Simulation summary

* elementary step Si3H8* + F* → SiH3SiH2SiH2* + HF* on hexagonal MoSi2(10-11) with Si termination: harmonic transition-state theory on rev-vdW-DF2 (remark: this method missed its lab check on barriers; a bond is so stretched that an adsorbate may be little more than its pieces; the surface itself rearranges) log10 of the backward rate constant in s⁻¹ (300 °C, per site at unit coverages) 0.9
* thermal ALD of Ni on an Ni(111) substrate with sequential NiCp(NO), O2 and NH3 exposures in that order, doses: 10 Pa for 2 s then 100 Pa for 10 s then 100 Pa for 10 s, with 5 s purges: a mean-field microkinetic model on rev-vdW-DF2 (worse than guessing on published processes) (remark: this model missed its lab check; may miss an oxide, with no Hubbard U; the model has no sink for the precursor's carbon, so any that stays limits growth; saturation is unsure, as dense layers rebuild the surface; self-limited growth) net Ni growth per cycle (300 °C) 4.0 atoms/nm², net Ni growth per cycle (400 °C) 4.5 atoms/nm²
* fluorite CoSi2 Σ3 (112)[1-10] symmetric tilt grain boundary with Cu replacing Co, boundary loaded with 2.89 solute atoms per nm²: r²SCAN + Landauer transport (remark: this method missed its lab check on pure metals' clean boundaries; the solute changed the boundary's structure; may not be converged) specific resistance added to the clean boundary's -0.41 fΩ m², specific resistance 1.29 fΩ m², mean electron reflection probability 51.2 %, Landauer conductance per area 0.3959 ×10¹⁵ S/m²
* hexagonal GaN, complex formed by interstitial N and As at the N position (N_i–As_N), μ_tot(q = +3) = 0 μB, μ_tot(q = +2) = 1 μB: r²SCAN (remark: it has rearranged away from the named sites; one charge is never the lowest (negative U); one vibration describes it poorly; from an extrapolated curve; such barriers missed their lab check, and real ones can be far lower) classical capture barrier from the configuration-coordinate curves (electron capture at charge +3) 0.03 eV, Marcus capture barrier (electron capture at charge +3) 0.00 eV, Marcus capture barrier (hole capture at charge +2) 0.07 eV
* cubic diamond (C), nitrogen-vacancy (NV) center (VC–NC), C3v-symmetric defect, net charge +1: PBEsol at r²SCAN's lattice mean distance from N to 3 C neighbours (for the defect's N) 1.479 Å
* amorphous Ga-Zn-O with Ga:Zn = 1:2, O atom (bonded to 1 Ga and 3 Zn; 3.05 Å from the defect) at an O vacancy holding one H (charge -1; as H on metal; the missing O was bonded to 2 Ga and 1 Zn; nearest metals Zn at 1.8 Å, Ga at 1.9 Å, Ga at 2.1 Å, Zn at 2.7 Å and Ga at 3.4 Å): r²SCAN (remark: not checked against measurements; a learned potential made the glass; metals trap two of the electrons, and in HSE06 such forms are almost never as stable as charge +1; without the cell's charged background, about 0.2 eV higher per unit of positive charge; with the core hole its sign may differ) initial-state O 1s binding-energy shift (relative to its element's mean in the defect-free film) -0.57 eV, initial-state O 1s binding-energy shift (relative to the same atom without the defect) 0.12 eV
* bare (11-20) face of 4H-SiC, Cl atom (in BCl2; bonded to B, and to Si of the surface) of reacted BCl3 (split into BCl2 (on C and Si) and Cl (on Si)), 0.93 nm⁻² coverage: r²SCAN on r²SCAN+rVV10 geometries (remark: other products may be lower) Bader charge of Cl (ground state) -0.72 e, Bader charge of Cl (with the core hole, counting its charge) -0.05 e, adsorbate's gain of Bader electrons with the core hole (which overstates the charge transfer) 0.32
* amorphous In-Ga-Zn-O (In:Ga:Zn = 1:3:6), O atom (bonded to 4 Zn; 2.61 Å from the defect) at interstitial H (charge -1; as a hydroxyl; nearest metals Zn at 2.2 Å, Zn at 2.4 Å, Ga at 2.4 Å, Zn at 2.7 Å and Zn at 2.8 Å): HSE06 on r²SCAN geometries (remark: such values missed their lab check; a learned potential made the glass; metals trap two of the electrons, and in HSE06 such forms are almost never as stable as charge +1; includes a lasting rearrangement of the glass) quadrupole coupling C_Q of ¹⁷O -2.79 MHz
* alpha-Al2O3, complex formed by Si at the Al position and Mg at the Al position (SiAl–MgAl), charge 0, atom: Mg with 6 O at 1.93 to 2.11 Å, part of the defect: PBEsol ΔSCF on r²SCAN geometries (remark: such values missed their lab check, which had only other elements; the frozen core may make Mg's shifts 10 to 20% too large) core-level Mg 2p binding-energy shift (relative to Mg on Al's site at charge -1) 0.54 eV
* Al-doped monoclinic HfO2 (P21/c) with Al on 12.5% of cation sites and charge-compensating vacancies on 3.12% of O sites, epitaxially strained to the (001) plane of the polar phase at 0% biaxial strain, in its own lowest-energy orientation, single Hf28Al4O62 SQS: PBEsol (remark: not checked against measurements; a more distorted form of the stress-free polar phase is lower) energy relative to the polar Pca21 film -61.4 meV per formula unit
* monoclinic HfO2 (P2_1/c), complex formed by Ti at the Hf position and Lu at the Hf position (TiHf–LuHf), charge -1, atom: Ti with 7 O at 1.83 to 2.41 Å, part of the defect: r²SCAN ΔSCF (remark: such values missed their lab check, which had only other elements) core-level Ti 2p binding-energy shift (relative to Ti on Hf's site at charge 0) -0.30 eV, initial-state part of the Ti 2p shift (relative to Ti on Hf's site at charge 0) -0.37 eV, final-state (screening) part of the Ti 2p shift (relative to Ti on Hf's site at charge 0) 0.07 eV
* Ru(0001) surface with a (2×2) overlayer of O in hcp hollows at 0.25 ML coverage, band of the umbrella of CH3 bonded to In (2 modes per cell) at the reacting site after the step InMe3 → InMe2* + Me*, 1.0 nm² supercell: PBEsol (remark: not checked against measurements; another conformer than in r2SCAN+rVV10; the product may have lower forms) infrared intensity (per cell, field normal to the surface) 0.3 km/mol
* amorphous In-Zn-O with In:Zn = 2:1, In atom (bonded to 5 O; 2.95 Å from the defect) at interstitial H (charge -1; as H on metal; nearest metals In at 2.0 Å, In at 2.1 Å, In at 2.8 Å, In at 3.0 Å and Zn at 3.0 Å): HSE06 on r²SCAN geometries (remark: such values missed their lab check, which had only other elements; a learned potential made the glass; usually not the lowest form at this charge; includes a lasting rearrangement of the glass) quadrupole coupling C_Q of ¹¹⁵In -155 MHz
* Si-I, complex formed by an interstitial vanadium atom and a substitutional Au dopant, charge 0, spin 1, about C3v symmetry, nucleus: Si with 3 Si at 2.32 to 2.33 Å and 1 Au at 2.34 Å, 4.92 Å from the atom with the most spin: DD-PBE0 on HSE06 geometries net spin on the atom (in its Voronoi cell) -0.088 electrons
* h-BN, complex formed by a B vacancy defect and a N antisite on the B site (VB–NB), experimental lattice parameters, q = +2, point group C_2v: r²SCAN (remark: the defect's name may not fit its relaxed structure) mean distance from N to 2 N neighbours (for one of the defect's two N) 1.346 Å, bond length N-N (the 2nd shortest at the defect) 1.340 Å, net spin moment 1 μB
* aqueous-phase rupture of the Si–O linkage by HF in aluminum silicate modeled as the cluster Si(OH)3-OAl(OH)2(H2O), 3 added explicit waters, c(etchant) = 1 mol/L, along the associative path: r²SCAN-D4/SMD//B3LYP-D4 (remark: this method missed its lab check; the metal has fewer neighbors than in many solids, so may react far more easily than its film; the metal may hold too few waters; forms with a further bridge, which can be much lower, were left out) Gibbs energy barrier at 25 °C (largest rise from the reactants or any minimum reached first) 41.4 kJ/mol, log10 of the Eyring rate per bond in s⁻¹ (25 °C, 1 mol/L of etchant) 5.5
* cleavage of CH3CH2CH2* into CH3CHCH2* + H* on a D0₂₃ ZrAl3(110) slab terminated by Al: optB88-vdW//rev-vdW-DF2 (remark: the same calculation in rev-vdW-DF2 missed its lab check) activation barrier from the adsorbed reactant 1.09 eV
* unsupported 6-cation-layer ZrO2 (100) slab cleaved from the antipolar Pbca phase, hkl relative to a 10.1 Å × 5.3 Å × 5.1 Å cell, unpassivated: r²SCAN on r²SCAN+rVV10 geometries (remark: not checked against measurements; it may have no barrier to the lower form; only metastable) surface energy (mean of both faces) 1.88 J/m2, energy relative to the bulk monoclinic (P21/c) phase 562.6 meV per cation, magnitude of the difference between its faces' vacuum levels 0.00 eV
* MoCl5 adsorbate on the (110) face of chlorinated rutile TiO2, 2.6 terminal Cl/nm² and 2.6 bridging Cl/nm², adsorbed without dissociation, 0.87/nm²: r²SCAN+rVV10 deformation energy of the surface 0.77 eV, deformation energy of the adsorbate 0.82 eV, interaction energy of the deformed adsorbate and surface -2.68 eV, nonlocal dispersion term of the adsorption energy -0.58 eV, zero-point energy change on adsorption 0.03 eV, highest harmonic wavenumber of the adsorbate 412 cm-1
* OH-terminated amorphous InGaZnO4 (6.9 OH nm⁻²), Ta atom (in C8H20N2OTa; bonded to 2 N and O, and to 3 O of the surface) of the adsorbed product of the step O-Ta(NtBu)(NEt2)2* + H2O → O-Ta(NtBu)(NEt2)(OH)* + HNEt2 (earlier: Ta(NtBu)(NEt2)3 binds at O-H and loses NEt2 as HNEt2), 0.86 nm⁻² coverage: r²SCAN ΔSCF on r²SCAN+rVV10 geometries (remark: not checked against measurements; one small patch, and a learned potential made the glass; the surface is metastable, as it has a lower form; the product may have lower forms; less sure for a transition metal in a compound) core-level Ta 4f7/2 binding-energy shift (relative to Ta bonded to 4 N in gaseous Ta(NtBu)(NEt2)3) 0.13 eV, initial-state part of the Ta 4f7/2 shift (relative to Ta bonded to 4 N in gaseous Ta(NtBu)(NEt2)3) 0.84 eV, final-state (screening) part of the Ta 4f7/2 shift (relative to Ta bonded to 4 N in gaseous Ta(NtBu)(NEt2)3) -0.71 eV
* transition state for protolytic elimination of HF from RhF6 + CH3C(O)OH to form Rh(CH3C(O)O)F5 in the gas phase, quartet surface: ωB97X-D3(BJ) H-F distance (forming bond) 0.94 Å, H-F Mayer bond order (forming bond) 0.91
* OH-terminated α-cristobalite SiO2(101) with 4.9 OH nm⁻² as single silanols, reaction Zn-O-H* + SiH(NMe2)3 → Zn-O-SiH(NMe2)2* + HNMe2 (next cycle's ligand exchange; following O-H* + ZnMe2 → O-ZnMe* + CH4 and then O-ZnMe* + H2O → O-Zn(OH)* + CH4; the grafted Zn is bonded to one O and one OH of the surface), 1.63 nm² surface cell: HSE06-D3(BJ)//r²SCAN+rVV10 (remark: r2SCAN+rVV10 missed its lab check on barriers; a higher saddle may lie on the way; other bonds change too; the barrier may be largely the molecule's release from another site; the reference surface relaxed to a lower form) activation barrier (from the adsorbed state) 0.41 eV, overall barrier (largest rise from any state to a later one, desorption included) 0.41 eV
* GaF3(01-12) at its fivefold site, reaction Ga(dmae)2* + F* → Ga vacancy + GaF(dmae)2(g) (dmae = 2-dimethylaminoethoxide) at a top Ga atom (originally bonded to 5 F), 2.01 nm² cell: RPBE//r²SCAN+rVV10 (remark: not checked against measurements; a state may be metastable) desorption energy of the etch product 1.38 eV
* bare GaAs (110) substrate, surface Ga atom (bonded to 3 As, and to N of the adsorbate; 0.1 Å below the adsorbate-free surface's top heavy atom; one of 2 alike) beside the adsorbed product of the step Ti(NMe2)4 → Ti(NMe2)3* + NMe2*, 0.74 nm⁻² coverage: PBEsol ΔSCF on r²SCAN+rVV10 geometries (remark: its lab check passed, but had no case like this; the product may have lower forms) core-level Ga 2p3/2 binding-energy shift (relative to the substrate's own line) -0.22 eV